HSE06 (partly with r2SCAN force constants) + T-matrix predicts that Cu_C in 4H-silicon carbide (4H, C(k) site, neutral charge state, 3 unpaired electrons) (remark: not checked against measurements; leaves out scattering by the defect's spin or reorientation; from a small supercell, whose images affect the defect strongly) has a resonance frequency for phonon scattering of 4.0 THz.
r2SCAN-D4/SMD//B3LYP-D4 with no outer waters predicts that the aqueous conversion of [YF4(OH)(H2O)2]²⁻ (pentagonal bipyramidal, singlet) to [YF4(OH)]²⁻ (trigonal bipyramidal, singlet) (atom balance closed with H2O(liq)) (remark: not checked against measurements) has a standard Gibbs energy change (ΔG°, 25 °C) of -7.0 kJ mol⁻¹.